Sc3Pd7 [C2/m]
functional: r2SCAN+SOC
DOS within ~0.2 eV of EF: 0.321 states/eV per atom

ZrTiCoPd [P4mm], (110) surface, 4.2 Å film
functional: LDA
DOS within ~0.2 eV of EF: 1.158 states/eV per atom

MnP-type RhSb, (001) facet, 15.8 Å thick layer
functional: r2SCAN+SOC
DOS within ~0.2 eV of EF: 0.392 states/eV per atom

Rh3MgCa2 [P63/mmc], (10-10) facet, 14.2 Å thick layer
functional: PBEsol
DOS within ~0.2 eV of EF: 0.950 states/eV per atom

Ir2HfSc2 [P-3m1]
functional: r2SCAN+SOC
DOS within ~0.2 eV of EF: 0.568 states/eV per atom

Cu4As [I4/m], (110) facet, 12.3 Å thick layer
functional: N12
DOS within ~0.2 eV of EF: 0.262 states/eV per atom

Pt2YMg [Fm-3m]
functional: mBEEF
DOS within ~0.2 eV of EF: 0.474 states/eV per atom
Fermi velocity averaged over the Fermi surface: 7.957 10⁵ m/s

Al6ZrSc2 [P6/mmm], (10-10) facet, 19.9 Å thick layer
functional: r2SCAN+rVV10
DOS within ~0.2 eV of EF: 0.411 states/eV per atom